First-principles data

compound	space group	functional	result
LiGa2SbO6	No. 15	HSE	theoretical least direct gap 3.89 eV; theoretical band gap with spin-orbit coupling 3.84 eV; theoretical least direct gap with spin-orbit coupling 3.89 eV
Cs2KZn2F7	No. 139	r²SCAN	theoretical least direct gap 6.35 eV